Calculated properties

* bare Pt(111) slab, one impact of a neutral 4 eV Xe atom, θ_i = 45° from the normal, impact parameters b_1 = 1.61 Å and b_2 = 1.20 Å (both top-layer Pt), T_s = 0 K, depth = 0 at the topmost host atom, negative above: r²SCAN molecular dynamics (remark: one trajectory, not a mean) E_k(slab) after 502.8 fs 0.45 eV
* clean Si(100)-p(2×2) with buckled dimers, one impact of a neutral 25 eV Cl atom, normal incidence, aimed 0.1 Å from the topmost Si atom, impact parameters 0.10 Å to top-layer Si and 1.82 Å to Si lying 1.4 Å below the top, slab temperature 0 K, depth measured from the topmost host atom (negative above it): r²SCAN molecular dynamics (remark: one trajectory, not a mean) E_k(slab) after 64.4 fs 13.73 eV, E_k(slab) after 93.5 fs 9.76 eV, E_k(slab) after 169.3 fs 7.50 eV, E_k(slab) after 253.2 fs 7.97 eV, E_k(slab) after 295.9 fs 8.18 eV, E_k(slab) after 379.3 fs 6.26 eV